Calculated properties

* diamond cubic Si (Fd-3m), Sb on Si's site next to Zn on Si's site, charge 0, spin 1/2, about Cs symmetry: PBEsol on HSE06 geometries (remark: probably depends on the cell's size) net spin on all the Sb atoms 0.01 electrons, net spin on all the Si atoms 0.91 electrons, net spin on all the Zn atoms 0.08 electrons